{"compound": "bare Al(111)", "system": "F atom (in F5W; bonded to W; F-W 1.90 Å) of the adsorbed product of the step WF6 → WF5* + F*, coverage 0.91 per nm²", "method": "RPBE ΔSCF on r2SCAN+rVV10 geometries", "remark": "not checked against measurements; the product may have lower forms", "core-level F 1s binding-energy shift (relative to F bonded to W in gaseous WF6, after adding the adsorbate-free surface's work function) [eV]": -5.93}